According to r2SCAN, D022 HfAl$_3$ [I4/mmm] has a density of 6.33 g/cm^3, a cohesive energy (E$_{coh}$) of 4.71 eV per atom and an electronic density of states at the Fermi level N(E$_F$) of 0.289 per eV per atom.